[TASK] interstitial C near the interface of SiO2 on the polar faces of 4H-SiC, 1.0 Å into the amorphous SiO2 from interface 1, the Si face, (0001), of 4H-SiC against SiO2, bonded to 1 H + 1 O + 1 Si at charge +2, bonded to 1 O + 3 Si at charge -2 (remark: one site in one model; one charge is only metastable; includes a wider rearrangement of the stack; the same calculation in HSE06 missed its lab check): Fermi level above the 4H-SiC VBM at which charge states -1 and -2 have equal formation energy = 3.12 eV